Computed values

formula  symmetry  system  method  remark  result
SnReS4  R3m  -  rVV10  -  electronic DOS in a window of about ±0.2 eV centered on the Fermi energy 0.408 states/eV per atom
TiVBr6  P-31m, No. 162  constrained to the HfVBr6 lattice  optPBE-vdW  -  maximum spin magnetic moment on a single atom 2.236 μ_B
Cu2HgGeS2Te2  Fmm2, No. 42  +1.6% equibiaxial strain in (010)  DFT-HSE06  doubtful  theoretical lowest direct bandgap 0.607 eV
alpha-quartz GeO2  P3121  -1.5% biaxial strain in the (0001) plane  rigid-ion Morse (force field)  -  frequency of the lowest Γ-point optical mode (negative values denote imaginary frequencies) 128.8 cm⁻¹
Rb2KWS4  I-42m, No. 121  -  PET-MAD-S 1.6 (machine-learned potential)  doubtful: the cell and its end members may not have kept one structure  mixing energy relative to K3WS4 and Rb3WS4 in the I-43m structure 1.249 meV per atom
CoMoN2  P63/mmc, No. 194  -  DFT-HSE06  -  volume per atom 10 Å³/atom
MgCdZn2O4  R3m, No. 160  -  DFT-PBEsol  -  theoretical bandgap 0.5 eV
AgInZrTe3  P21/m, No. 11  -  PET-MAD-S 1.6 (machine-learned potential)  -  volume per atom 30 Å³/atom
half-Heusler TiPtGe  F-43m, No. 216  -3% equibiaxial strain in (110)  MACE-MPA-0 (machine-learned potential)  -  volume per atom 17 Å³/atom
Ti2PdAg  Fm-3m, No. 225  -  DFT-PBEsol  -  electronic DOS in a window of about ±0.2 eV centered on the Fermi energy 1.534 states/eV per atom; avg. Fermi velocity vF 2.400 10⁵ m/s; near-EF spin polarization 13.94 %; maximum spin magnetic moment on a single atom 0.277 μ_B; C11 130.4 GPa; C12 150.1 GPa
Ge3Pb3C2  R3m  -  MACE-MPA-0 (machine-learned potential)  without LO-TO splitting  top zone-centre optical mode 542 cm⁻¹
ordered Mg0.25Zn0.75S  P3m1, No. 156  -  vdW-DF-cx  -  volume per atom 20 Å³/atom